Simulation summary

When cubic Al1 O1 Sr3 (Pm-3m, No. 221) is calculated with r²SCAN, the shear modulus is 30 GPa and the E is 74 GPa.
When Pr3Sb2Te (Immm) is calculated with r2SCAN+rVV10, the shear modulus is 36 GPa and the E is 91 GPa.
When Cs2SiS3 (C2/m) is calculated with HSE06, the theoretical electronic band gap is 4.05 eV.
We ran r2SCAN+rVV10 on monoclinic In1 Sb3 Se6 (P2_1/m, No. 11) and found that its vertical energy gap from the conduction band edge to the next band up is 0.24 eV, its minimum VB1–VB2 splitting over states near the VBM is 0.76 eV, its smallest principal effective mass of holes is 0.24 m_e, its m_h* along the heaviest direction is 2.55 m_e, its depth of the highest opposite-spin valence state below the valence band maximum is 0.00 eV and its splitting between the top two valence bands at the VBM is 0.96 eV.
When In2TiO5 (Pnma) (no spin) is calculated with r²SCAN, the average volume per atom is 11.9 A^3/atom.
We ran r2SCAN+rVV10 on a trigonal Ba1 O6 Sb2(10-11) slab (P-31m, No. 162) and found that its surface formation energy is 1.01 J/m2.
We ran HSE06 on orthorhombic Hg1 O5 Zr2 (Cmcm, No. 63) and found that its theoretical electronic band gap is 3.53 eV.
We ran the RPA on the bulk modulus (on r2SCAN's orbitals) on kesterite Ag2ZnGeS4 (I-4, No. 82) and found that its random phase approximation (RPA) bulk modulus B is 66 GPa.